First-principles data

Calculations on PmPd4Ag in F-43m, #216 with a learned potential, quasi-harmonic to first order, on a structure that the potential relaxed and DFT didn't yield a thermal expansion coefficient along the c axis at room temperature from a machine-learned potential of 11.7 ppm/K.

With a learned potential, quasi-harmonic to first order, on a structure that the potential relaxed and DFT didn't, we obtain for Sc3TaS7 in Cccm, #66 a thermal expansion coefficient along the c axis at room temperature from a machine-learned potential of 9.8 ppm/K.

With a learned potential, quasi-harmonic to first order, on a structure that the potential relaxed and DFT didn't, we obtain for cubic CoO in Fm-3m, #225 a thermal expansion coefficient along the c axis at room temperature from a machine-learned potential of 10.0 ppm/K. In the lab, CoO (Fm-3m) shows a linear thermal expansion coefficient of 15 10⁻⁶/K (298 to 623 K).

With a learned potential, quasi-harmonic to first order, on a structure that the potential relaxed and DFT didn't, we obtain for La8CN6 in Fm-3m, #225 a thermal expansion coefficient along the c axis at room temperature from a machine-learned potential of 11.5 ppm/K.

Calculations on Mg3TiNi8Ga3Ge in Pm-3m, #221 with a learned potential, quasi-harmonic to first order, on a structure that the potential relaxed and DFT didn't yield a thermal expansion coefficient along the c axis at room temperature from a machine-learned potential of 15.7 ppm/K.

With a learned potential, quasi-harmonic to first order, on a structure that the potential relaxed and DFT didn't, we obtain for MgMnO2 in R-3m a thermal expansion coefficient along the c axis at room temperature from a machine-learned potential of 11.1 ppm/K.

With a learned potential, quasi-harmonic to first order, on a structure that the potential relaxed and DFT didn't, we obtain for Sr4Re6O19 in I23 a thermal expansion coefficient along the c axis at room temperature from a machine-learned potential of 4.8 ppm/K.